Within DFT-HSE06, Ag3Na3As2 in R-3m (+2.4% uniaxial deformation along [1-100]) is found to have a lattice constant c of 20.36 Å, a density of 4.692 g/cm³, a mean distance to the nearest neighbour of 2.772 Å, a shortest distance from Na to its first shell of neighbours of 2.928 Å, a longest distance from Na to its first shell of neighbours of 3.837 Å and a mean transverse strain of -0.787 %.

Within DFT-r2SCAN, Sc2O3 in Pbcn is found to have a theoretical band gap of 4.14 eV. When Sc2O3 (Ia-3) is measured, the band gap is 6.0 eV (approximate).

Within GAM, HgZn3Se2Te2 in Amm2 (remark: doubtful: it includes the strain energy of another functional's geometry) is found to have an energy of formation of -0.28 eV per atom.

Pt5Co4 in I4/mmm was studied in rVV10, where its density of states within about 0.2 eV of the Fermi level equals 0.997 states/eV per atom, its spin polarisation near the Fermi level equals -39.19 % and its largest spin moment on one atom equals 1.786 μB.